First-principles data

formula	case	method	remark	core-level Ru 3d5/2 binding-energy shift (relative to the substrate's own line) [eV]	initial-state part of the Ru 3d5/2 shift (relative to the substrate's own line) [eV]	final-state (screening) part of the Ru 3d5/2 shift (relative to the substrate's own line) [eV]
bare RuAl (110) substrate	surface Ru atom (bonded to 6 Al and 4 Ru, and to C and O of the adsorbate; 0.1 Å above the adsorbate-free surface's top heavy atom; one of 3 alike) beside intact adsorbed Mo(CO)6, coverage 1.00 per nm²	r²SCAN ΔSCF on r²SCAN+rVV10 geometries	its lab check passed, but had no case like this; at best metastable, as a reacted form is lower	0.28	0.35	-0.07